DFT results

crystal	space group	system	method	remark	result
orthorhombic YGe₃	Cmcm	biaxial ε∥ = +0.8%, (010) plane	MACE-MPA-0 (machine-learned potential)	-	strain-induced change in total energy 1.221 meV/atom; average in-plane stress (tensile positive) 1.144 GPa
trigonal MgCdSSe	P3m1	biaxial ε∥ = +3%, (0001) plane	r2SCAN	-	strain-induced change in total energy 12.26 meV/atom; average in-plane stress (tensile positive) 2.460 GPa
AuGeTe4	C2/m	+2.4% biaxial strain in the (010) plane	rev-vdW-DF2	doubtful	strain-induced change in total energy 6.837 meV/atom
Ruddlesden-Popper dibarium stannate	-	applied [001]–[100] shear of +3%	r2SCAN	-	strain-induced change in total energy 2.009 meV/atom; shear stress component 1.303 GPa
rutile ruthenia	-	biaxial ε∥ = +3%, (110) plane	MACE-MPA-0 (machine-learned potential)	-	strain-induced change in total energy 27.08 meV/atom; average in-plane stress (tensile positive) 13.47 GPa
tetragonal MgZn₄Se₂Te₃	I4̄m2	ε_[001] = +2.4%, uniaxial	SevenNet-l3i5 (machine-learned potential)	-	strain-induced change in total energy 1.497 meV/atom; tension-positive uniaxial stress 0.752 GPa
SnGeO4	I-4m2	+2% biaxial strain in the (001) plane, other dimensions held	PET-OMAD-S (machine-learned potential)	-	strain-induced change in total energy 10.41 meV/atom; average in-plane stress (tensile positive) 6.462 GPa
2H-SiC	P63mc	+1.5% shear strain between [1-100] and [11-20]	Tersoff (force field)	-	strain-induced change in total energy 1.330 meV/atom; shear stress component 2.750 GPa
rhombohedral Pb₂Sn₂SeTe₃	R3m	+1% equibiaxial strain in (0001), other strain components zero	MACE-MPA-0 (machine-learned potential)	-	strain-induced change in total energy 1.595 meV/atom; average in-plane stress (tensile positive) 0.756 GPa
monoclinic Rb₂AuCuSe₂	C2/m	ε_[100] = +1%, uniaxial	PBEsol	-	strain-induced change in total energy 0.280 meV/atom; tension-positive uniaxial stress 0.266 GPa
CuAu-type copper indium disulfide	-	biaxial ε∥ = +1%, (001) plane	r2SCAN	-	strain-induced change in total energy 1.049 meV/atom; average in-plane stress (tensile positive) 0.783 GPa
trigonal Hf₂SnS₃Se₃	P3m1	biaxial ε∥ = +1.5%, (0001) plane	r2SCAN+D3(BJ)	-	strain-induced change in total energy 5.093 meV/atom; average in-plane stress (tensile positive) 2.221 GPa
CsK2ScP2O8	P-3m1	+2.4% uniaxial strain along [11-20], other dimensions held	r2SCAN	-	strain-induced change in total energy 4.254 meV/atom; tension-positive uniaxial stress 3.759 GPa
orthorhombic Al₂B₃N₅	Imm2	biaxial ε∥ = +1%, (001) plane	r2SCAN	-	strain-induced change in total energy 2.332 meV/atom; average in-plane stress (tensile positive) 5.285 GPa
trigonal stannous selenide (SnSe)	P3m1	biaxial ε∥ = -2.4%, (0001) plane	LDA	doubtful: it relaxed to a cell whose proportions differ from the given one's by over 8%	strain-induced change in total energy 6.548 meV/atom; average in-plane stress (tensile positive) -1.599 GPa
tetragonal TiSnO₄	I4̄m2	biaxial ε∥ = +4.5%, (001) plane	PBEsol	-	strain-induced change in total energy 34.73 meV/atom; average in-plane stress (tensile positive) 9.608 GPa
BeHg3S4	I-42m	+1% biaxial strain in the (001) plane	r2SCAN+D3(BJ)-ATM	-	strain-induced change in total energy 0.875 meV/atom; average in-plane stress (tensile positive) 0.628 GPa
tetragonal GeSi₃	P4̄m2	biaxial ε∥ = -0.75%, (001) plane	WC	-	strain-induced change in total energy 1.209 meV/atom; average in-plane stress (tensile positive) -1.231 GPa
NaCl-type sodium bromide	-	applied [110]–[001] shear of +2.25%	PBEsol	-	strain-induced change in total energy 0.381 meV/atom; shear stress component 0.207 GPa
orthorhombic Nb₃CuAu₂Zn₆	Cmmm	ε_[010] = -3.6%, uniaxial	HISS+SOC	doubtful	strain-induced change in total energy 5.905 meV/atom
Si3C2	Cm	+1.6% biaxial strain in the (001) plane	PET-OMAD-S (machine-learned potential)	-	strain-induced change in total energy 4.765 meV/atom; average in-plane stress (tensile positive) 3.999 GPa
3R-molybdenum(IV) selenide	-	[0001] axis strained by -2.4%, remaining dimensions unchanged	r2SCAN+D3(BJ)	-	strain-induced change in total energy 2.343 meV/atom; tension-positive uniaxial stress -1.419 GPa
trigonal SnGeSiO₆	P312	biaxial ε∥ = -1.5%, (0001) plane	rigid-ion Morse (force field)	-	strain-induced change in total energy 7.758 meV/atom; average in-plane stress (tensile positive) -8.552 GPa
tetragonal In₅As₄Sb	I4̄m2	ε_[001] = +0.8%, uniaxial	PBEsol	-	strain-induced change in total energy 0.263 meV/atom; tension-positive uniaxial stress 0.361 GPa